r²SCAN gives 4H-SiC covered by amorphous Si0.6In0.4O1.8 (remark: a learned potential made the glass) an insulator density of 3.767 g/cm³ and an insulator's optical permittivity of 2.722.

r²SCAN+rVV10 predicts that the hexagonal ZrB2(0001)/monoclinic Te2O5(001) interface has a shortest distance across of 2.03 Å and an interface dipole of -1.38 eV.